First-principles data

1. SrCaPb2Ti4O12 (I4/mmm): SevenNet-l3i5 (machine-learned potential) (remark: doubtful: the cell and its end members may not have kept one structure) excess enthalpy over a mechanical mixture of P4/mmm SrPbTi2O6 and P4/mmm CaPbTi2O6 0.425 meV/atom